Relaxed structures from a DFT study of these cases, among others:
- the reaction OH(surface) + HCl(g) → Cl(surface) + H2O(g) on Si0.5Ge0.5(100), with OH on each dimer's Si and H on its Ge, on alternate sides of the row, after replacing 0.8 OH per nm² by Cl
- the reaction OH(surface) + 1/2 Cl2(g) → Cl(surface) + 1/2 O2(g) + 1/2 H2(g) on Si0.5Ge0.5(100), with OH on each dimer's Si and H on its Ge, on alternate sides of the row, after replacing 0.8 OH per nm² by Cl
- the removal of one surface atom as GeCl(g) on Si0.5Ge0.5(100), with OH on each dimer's Si and H on its Ge, on alternate sides of the row, after replacing 0.8 OH per nm² by Cl
- the removal of one surface atom as Si(g) on Si0.5Ge0.5(100), with OH on each dimer's Si and H on its Ge, on alternate sides of the row
- the removal of one surface atom as GeH(g) on Si0.5Ge0.5(100), with OH on each dimer's Si and H on its Ge, on alternate sides of the row
- the reaction OH(surface) + HCl(g) → Cl(surface) + H2O(g) on Si0.5Ge0.5(100), with OH on each dimer's Si and H on its Ge, on alternate sides of the row, after replacing 1.6 OH per nm² by Cl
- the reaction OH(surface) + 1/2 Cl2(g) → Cl(surface) + 1/2 O2(g) + 1/2 H2(g) on Si0.5Ge0.5(100), with OH on each dimer's Si and H on its Ge, on alternate sides of the row, after replacing 1.6 OH per nm² by Cl
- the removal of one surface atom as SiCl(g) on Si0.5Ge0.5(100), with OH on each dimer's Si and H on its Ge, on alternate sides of the row, after replacing 1.6 OH per nm² by Cl

They can include metastable forms and reference structures, such as a clean host or a free molecule. Learned potentials proposed many of the starting structures, and made any amorphous part.

The starting surface (Ge28H24O4Si28), relaxed in r2SCAN+rVV10 with the first 32 atoms held:
84
Lattice="11.0667 0 0 0 11.0667 0 0 0 31" pbc="T T F"
H 3.598 0.842 2.015
H 9.121 0.841 2.006
H 4.704 1.916 2.021
H 10.257 1.954 2.036
H 0.807 3.582 2.037
H 6.372 3.599 2.016
H 1.93 4.685 2.029
H 7.483 4.721 2.046
H 9.133 6.326 2.044
H 3.584 6.371 2
H 4.724 7.489 2.036
H 10.237 7.505 2.044
H 0.831 9.102 2.049
H 6.342 9.119 2.042
H 1.928 10.234 2.016
H 7.467 10.225 2.018
Ge 2.767 0 2.959
Ge 8.3 0 2.959
Si 0 2.767 2.959
Ge 5.533 2.767 2.959
Ge 2.767 5.533 2.959
Si 8.3 5.533 2.959
Si 0 8.3 2.959
Si 5.533 8.3 2.959
Si 1.383 1.383 4.343
Ge 6.917 1.383 4.343
Si 4.15 4.15 4.343
Ge 9.683 4.15 4.343
Si 1.383 6.917 4.343
Si 6.917 6.917 4.343
Ge 4.15 9.683 4.343
Ge 9.683 9.683 4.343
Si 2.723 2.808 5.675
Si 0.048 5.517 5.703
Ge 5.538 5.529 5.721
Ge 2.755 8.275 5.742
Si 8.256 8.306 5.688
Si 5.547 11.051 5.715
Ge 0.002 0.042 5.761
Ge 8.334 2.738 5.787
Ge 4.116 1.389 6.99
Ge 9.662 6.904 6.99
Si 1.365 4.133 7.132
Si 6.936 4.158 7.064
Si 1.399 9.697 7.06
Si 9.718 1.395 7.226
Ge 4.167 6.915 7.218
Ge 6.905 9.672 7.166
Ge 5.532 2.779 8.378
Si 8.284 5.538 8.363
Ge 11.049 8.327 8.375
Si 2.773 11.052 8.361
Si 0.037 2.765 8.571
Ge 2.729 5.493 8.611
Si 5.54 8.305 8.632
Ge 8.339 11.063 8.633
Si 1.452 1.289 9.812
Si 6.987 6.841 9.836
Si 4.084 9.759 9.84
Ge 6.831 1.433 9.938
Ge 9.637 4.225 9.856
Ge 1.293 6.983 9.93
Si 9.764 9.613 9.921
Ge 4.212 4.083 9.96
Si 5.003 0.431 11.117
Ge 3.26 2.164 11.137
Si 6.045 5.093 11.123
Si 10.536 6.027 11.138
Ge 8.802 7.771 11.117
Ge 2.254 8.887 11.122
Si 0.487 10.608 11.08
Ge 7.767 3.332 11.157
H 2.824 2.492 12.58
H 8.173 2.987 12.602
O 5.574 5.544 12.648
H 8.37 8.127 12.552
H 2.652 8.54 12.568
O 5.375 10.94 12.636
O 0.01 11.057 12.605
O 10.887 5.486 12.666
H 0.576 0.619 13.061
H 6.135 6.181 13.099
H 5.9 0.456 13.191
H 0.351 6.066 13.219

The surface at one coverage (ClGe28H23O3Si28), relaxed in r2SCAN+rVV10 with the first 32 atoms held:
83
Lattice="11.0667 0 0 0 11.0667 0 0 0 31" pbc="T T F"
H 3.598 0.842 2.015
H 9.121 0.841 2.006
H 4.704 1.916 2.021
H 10.257 1.954 2.036
H 0.807 3.582 2.037
H 6.372 3.599 2.016
H 1.93 4.685 2.029
H 7.483 4.721 2.046
H 9.133 6.326 2.044
H 3.584 6.371 2
H 4.724 7.489 2.036
H 10.237 7.505 2.044
H 0.831 9.102 2.049
H 6.342 9.119 2.042
H 1.928 10.234 2.016
H 7.467 10.225 2.018
Ge 2.767 0 2.959
Ge 8.3 0 2.959
Si 0 2.767 2.959
Ge 5.533 2.767 2.959
Ge 2.767 5.533 2.959
Si 8.3 5.533 2.959
Si 0 8.3 2.959
Si 5.533 8.3 2.959
Si 1.383 1.383 4.343
Ge 6.917 1.383 4.343
Si 4.15 4.15 4.343
Ge 9.683 4.15 4.343
Si 1.383 6.917 4.343
Si 6.917 6.917 4.343
Ge 4.15 9.683 4.343
Ge 9.683 9.683 4.343
Si 2.723 2.809 5.672
Si 0.047 5.521 5.702
Ge 5.537 5.528 5.723
Ge 2.756 8.275 5.738
Si 8.258 8.306 5.69
Si 5.554 11.045 5.714
Ge 0 0.042 5.761
Ge 8.327 2.74 5.786
Ge 4.119 1.383 6.975
Ge 9.665 6.909 6.993
Si 1.367 4.138 7.125
Si 6.934 4.16 7.072
Si 1.395 9.69 7.055
Si 9.705 1.392 7.22
Ge 4.173 6.925 7.215
Ge 6.91 9.669 7.175
Si 2.784 11.042 8.339
Ge 5.527 2.764 8.376
Si 8.284 5.548 8.363
Ge 11.051 8.331 8.383
Si 0.017 2.776 8.544
Ge 2.721 5.517 8.599
Si 5.549 8.3 8.644
Ge 8.343 11.058 8.648
Si 1.42 1.276 9.747
Ge 9.645 4.243 9.849
Si 4.083 9.755 9.838
Ge 4.229 4.127 9.933
Si 7.005 6.845 9.856
Ge 1.294 6.992 9.941
Si 9.776 9.612 9.943
Ge 6.83 1.432 9.952
Ge 3.247 2.172 11.012
Si 4.995 0.426 11.121
Si 6.078 5.083 11.122
Ge 2.26 8.894 11.134
Si 0.502 10.626 11.089
Ge 7.786 3.328 11.159
Si 10.543 6.039 11.165
Ge 8.81 7.774 11.152
H 5.72 5.486 12.513
O 0.07 0.083 12.594
H 8.188 2.988 12.604
H 8.375 8.135 12.577
H 2.671 8.549 12.572
O 10.865 5.63 12.73
O 5.273 10.971 12.662
H 0.452 4.939 12.886
H 0.66 0.73 12.999
Cl 2.455 2.614 13.065
H 5.506 0.554 13.33

The surface at one coverage (Cl2Ge28H22O2Si28), relaxed in r2SCAN+rVV10 with the first 32 atoms held:
82
Lattice="11.0667 0 0 0 11.0667 0 0 0 31" pbc="T T F"
H 3.598 0.842 2.015
H 9.121 0.841 2.006
H 4.704 1.916 2.021
H 10.257 1.954 2.036
H 0.807 3.582 2.037
H 6.372 3.599 2.016
H 1.93 4.685 2.029
H 7.483 4.721 2.046
H 9.133 6.326 2.044
H 3.584 6.371 2
H 4.724 7.489 2.036
H 10.237 7.505 2.044
H 0.831 9.102 2.049
H 6.342 9.119 2.042
H 1.928 10.234 2.016
H 7.467 10.225 2.018
Ge 2.767 0 2.959
Ge 8.3 0 2.959
Si 0 2.767 2.959
Ge 5.533 2.767 2.959
Ge 2.767 5.533 2.959
Si 8.3 5.533 2.959
Si 0 8.3 2.959
Si 5.533 8.3 2.959
Si 1.383 1.383 4.343
Ge 6.917 1.383 4.343
Si 4.15 4.15 4.343
Ge 9.683 4.15 4.343
Si 1.383 6.917 4.343
Si 6.917 6.917 4.343
Ge 4.15 9.683 4.343
Ge 9.683 9.683 4.343
Si 2.723 2.809 5.674
Si 0.048 5.514 5.701
Ge 5.537 5.53 5.721
Ge 2.755 8.277 5.741
Si 8.256 8.306 5.688
Si 5.547 11.049 5.713
Ge 0.001 0.043 5.761
Ge 8.334 2.74 5.786
Ge 4.116 1.386 6.983
Ge 9.662 6.901 6.983
Si 1.366 4.132 7.132
Si 6.937 4.16 7.062
Si 1.399 9.698 7.059
Si 9.717 1.398 7.225
Ge 4.166 6.919 7.217
Ge 6.904 9.671 7.167
Ge 5.535 2.773 8.367
Si 8.282 5.544 8.36
Ge 11.052 8.321 8.363
Si 2.77 11.058 8.359
Ge 8.336 0.001 8.63
Si 0.034 2.768 8.573
Ge 2.726 5.499 8.607
Si 5.536 8.308 8.635
Si 1.461 1.305 9.816
Si 6.994 6.856 9.838
Si 4.084 9.77 9.838
Ge 6.825 1.431 9.939
Ge 4.208 4.075 9.938
Ge 9.638 4.237 9.854
Ge 1.285 6.98 9.932
Si 9.761 9.606 9.899
Si 0.506 10.589 11.031
Si 4.993 0.441 11.125
Si 6.064 5.074 11.076
Si 10.523 6.039 11.147
Ge 8.798 7.787 11.128
Ge 2.266 8.877 11.12
Ge 3.258 2.18 11.152
Ge 7.779 3.323 11.155
H 2.825 2.534 12.582
H 8.152 3.012 12.613
H 8.368 8.167 12.551
H 2.631 8.566 12.579
O 5.354 10.931 12.633
O 10.862 5.479 12.665
Cl 11.058 0.099 12.968
Cl 5.57 5.658 13.015
H 5.721 0.478 13.275
H 0.111 6.108 13.319

The surface at one coverage (Cl3Ge28H21OSi28), relaxed in r2SCAN+rVV10 with the first 32 atoms held:
81
Lattice="11.0667 0 0 0 11.0667 0 0 0 31" pbc="T T F"
H 3.598 0.842 2.015
H 9.121 0.841 2.006
H 4.704 1.916 2.021
H 10.257 1.954 2.036
H 0.807 3.582 2.037
H 6.372 3.599 2.016
H 1.93 4.685 2.029
H 7.483 4.721 2.046
H 9.133 6.326 2.044
H 3.584 6.371 2
H 4.724 7.489 2.036
H 10.237 7.505 2.044
H 0.831 9.102 2.049
H 6.342 9.119 2.042
H 1.928 10.234 2.016
H 7.467 10.225 2.018
Ge 2.767 0 2.959
Ge 8.3 0 2.959
Si 0 2.767 2.959
Ge 5.533 2.767 2.959
Ge 2.767 5.533 2.959
Si 8.3 5.533 2.959
Si 0 8.3 2.959
Si 5.533 8.3 2.959
Si 1.383 1.383 4.343
Ge 6.917 1.383 4.343
Si 4.15 4.15 4.343
Ge 9.683 4.15 4.343
Si 1.383 6.917 4.343
Si 6.917 6.917 4.343
Ge 4.15 9.683 4.343
Ge 9.683 9.683 4.343
Si 2.724 2.808 5.676
Si 0.049 5.514 5.702
Ge 5.536 5.53 5.722
Ge 2.755 8.277 5.742
Si 8.256 8.305 5.689
Si 5.547 11.049 5.714
Ge 0.001 0.044 5.761
Ge 8.334 2.739 5.787
Ge 4.117 1.385 6.988
Ge 9.662 6.901 6.985
Si 1.365 4.13 7.134
Si 6.934 4.158 7.064
Si 1.4 9.701 7.059
Si 9.717 1.396 7.228
Ge 4.166 6.918 7.22
Ge 6.904 9.67 7.17
Ge 5.535 2.771 8.375
Si 8.279 5.543 8.36
Ge 11.053 8.324 8.364
Si 2.771 11.057 8.365
Si 0.037 2.764 8.577
Ge 2.729 5.493 8.612
Si 5.535 8.308 8.64
Ge 8.336 11.065 8.636
Si 1.463 1.302 9.824
Si 6.992 6.851 9.844
Si 4.08 9.768 9.847
Ge 6.826 1.429 9.948
Ge 4.209 4.071 9.949
Ge 9.633 4.23 9.852
Ge 1.299 6.991 9.928
Si 9.766 9.605 9.907
Si 0.507 10.59 11.047
Si 4.994 0.436 11.137
Si 6.063 5.073 11.089
Si 10.524 6.056 11.115
Ge 8.793 7.788 11.136
Ge 2.267 8.876 11.142
Ge 3.258 2.176 11.164
Ge 7.779 3.322 11.164
H 2.822 2.533 12.591
H 8.167 3.011 12.617
H 8.387 8.142 12.57
H 2.637 8.548 12.592
O 5.355 10.917 12.64
Cl 11.047 0.125 12.97
Cl 11.014 5.487 13.05
Cl 5.57 5.662 13.021
H 5.707 0.46 13.294

The surface at one coverage (Cl4Ge28H20Si28), relaxed in r2SCAN+rVV10 with the first 32 atoms held:
80
Lattice="11.0667 0 0 0 11.0667 0 0 0 31" pbc="T T F"
H 3.598 0.842 2.015
H 9.121 0.841 2.006
H 4.704 1.916 2.021
H 10.257 1.954 2.036
H 0.807 3.582 2.037
H 6.372 3.599 2.016
H 1.93 4.685 2.029
H 7.483 4.721 2.046
H 9.133 6.326 2.044
H 3.584 6.371 2
H 4.724 7.489 2.036
H 10.237 7.505 2.044
H 0.831 9.102 2.049
H 6.342 9.119 2.042
H 1.928 10.234 2.016
H 7.467 10.225 2.018
Ge 2.767 0 2.959
Ge 8.3 0 2.959
Si 0 2.767 2.959
Ge 5.533 2.767 2.959
Ge 2.767 5.533 2.959
Si 8.3 5.533 2.959
Si 0 8.3 2.959
Si 5.533 8.3 2.959
Si 1.383 1.383 4.343
Ge 6.917 1.383 4.343
Si 4.15 4.15 4.343
Ge 9.683 4.15 4.343
Si 1.383 6.917 4.343
Si 6.917 6.917 4.343
Ge 4.15 9.683 4.343
Ge 9.683 9.683 4.343
Si 2.723 2.808 5.676
Si 0.049 5.514 5.703
Ge 5.535 5.532 5.721
Ge 2.755 8.277 5.743
Si 8.257 8.304 5.689
Si 5.548 11.049 5.714
Ge -0.001 0.044 5.76
Ge 8.334 2.739 5.788
Ge 4.117 1.385 6.987
Ge 9.663 6.901 6.987
Si 1.365 4.13 7.135
Si 6.936 4.162 7.061
Si 1.397 9.7 7.058
Si 9.717 1.397 7.229
Ge 4.165 6.917 7.221
Ge 6.904 9.669 7.169
Ge 5.537 2.775 8.369
Si 8.281 5.543 8.362
Ge 11.053 8.324 8.367
Si 2.769 11.057 8.361
Si 0.036 2.765 8.58
Ge 2.729 5.491 8.614
Si 5.538 8.306 8.64
Ge 8.34 11.06 8.635
Si 1.462 1.298 9.824
Si 6.994 6.849 9.846
Si 4.077 9.764 9.84
Ge 6.84 1.442 9.938
Ge 9.629 4.228 9.857
Ge 1.299 6.991 9.931
Si 9.768 9.602 9.913
Ge 4.214 4.072 9.951
Si 4.994 0.459 11.095
Si 6.065 5.075 11.098
Si 10.524 6.055 11.119
Ge 8.793 7.787 11.141
Ge 2.268 8.876 11.144
Si 0.507 10.589 11.053
Ge 3.253 2.18 11.165
Ge 7.78 3.322 11.181
H 2.843 2.509 12.604
H 8.171 2.995 12.626
H 8.386 8.142 12.574
H 2.648 8.549 12.591
Cl 11.053 0.127 12.971
Cl 11.019 5.484 13.048
Cl 5.563 5.684 13.017
Cl 5.509 10.92 13.011
